DFT results

rubidium hexafluorobismuthate (space group P4_2/m) by DFT-r2SCAN → formation energy -2.38 eV per atom
Na2BaZn (space group P4mm) by DFT-r2SCAN → formation energy -0.01 eV per atom
Na3SbO4 (space group P2/c) by r2SCAN+rVV10 → density 4.42 g/cm³, energy above competing phases -104 meV/atom, cohesive energy 4.07 eV/atom
Li2CuCoO4 (space group Imma) by r2SCAN+U → formation energy -1.51 eV per atom